wurtzite gallium(III) nitride (No. 186), arsenic–manganese defect pair (As_N–Mn_Ga), charge -1, spin 5/2, about C3v symmetry, nucleus: Ga with 4 N at 1.95 to 1.96 Å, 4.64 Å from the atom with the most spin
functional: DD-PBE0 on HSE06 geometries
⁶⁹Ga quadrupole coupling constant: 1.73 MHz
site spin magnetisation (Voronoi-cell integration): 0.011 electrons